First-principles data

Formula & Symmetry & System & Method & Remark & Result \\
\hline
CoSbS & Pbca & P on S's site, in the growth that favours it most & r2SCAN with HSE06 band edges & - & formation energy (charge 0, Fermi level at VBM) 1.29 eV; formation energy (charge -1, Fermi level at VBM) 1.30 eV \\
orthorhombic Cu$_2$O$_3$ & Fdd2 & Cl substituting for O (Cl$_\text{O}$), Wyckoff position 8a at (0, 0, 0.08), chemical potentials set by the host's decomposition phases & r2SCAN with HSE06 band edges & further charges may be stable & formation energy (charge +1, Fermi level at VBM) 1.13 eV \\